HSE03 run on Br1 Mn2 P1 (P3m1) finished: maximum site-projected spin moment = 4.025 μB